formula	case	theory	remark	result
t-ZrO2 (112) slab in vacuum (P42/nmc, 8 cation layers)	top and bottom surfaces each with 3 NH3 added per 37 Å², Miller indices of the 3.6 × 3.6 × 5.2 Å cell	r²SCAN+rVV10	not checked against measurements; it may have no barrier to the lower form; some molecules are loosely bound and turn easily; sensitive to the arrangement of H; only metastable	magnitude of the vacuum-level step across the film 0.00 eV; ionisation energy change ΔIE from the bare film (bulk band-edge reference, two-face average) -0.75 eV
free-standing (001) slab of monoclinic (P21/c) Hf0.5Zr0.5O2 with 4 cation layers	Hf/Zr in alternate layers, double-sided adsorption, 2 H2O per side, cell area 27 Å²	r²SCAN+rVV10	not checked against measurements; sensitive to the arrangement of H	magnitude of the vacuum-level step across the film 0.18 eV; ionisation energy change ΔIE from the bare film (bulk band-edge reference, two-face average) -1.39 eV
a free-standing (101) film of 5 cation layers cut from tetragonal (P42/nmc) HfO2	indexed on a 3.6 × 3.6 × 5.2 Å cell, with 1 HF taken up on each face per 45 Å² cell	LDA on r²SCAN+rVV10 geometries	not checked against measurements; sensitive to the arrangement of H	magnitude of the vacuum-level step across the film 0.00 eV